{"formula": "Cd2SSe", "sg": "No. 166", "case": "+1.6% biaxial strain in the (0001) plane", "xc": "PBE+D3", "volume [A^3/atom]": 22.0}